Q: What does GLLB-SC give for GeHf$_{2}$O$_{8}$Si (Cmm2) (+3.6% [001]/[100] shear strain)?
A: The mean electron effective mass is 0.60 electron masses.

Q: What does PBEsol give for I$_{2}$O$_{5}$ (P2$_{1}$/c) ((010) biaxial strain, ε = +1.5%)?
A: The mean electron effective mass is 0.79 electron masses.

Task: estimate the PBEsol result for NaLi2Sc3N3Cl3 (Cm) (+1.2% biaxial strain in the (010) plane) (remark: doubtful).
Answer: mean electron effective mass 0.90 electron masses

Task: estimate the r²SCAN result for BiCoZr (F-43m) ((110) biaxial strain, ε = +1.5%) (remark: doubtful).
Answer: mean electron effective mass 1.59 electron masses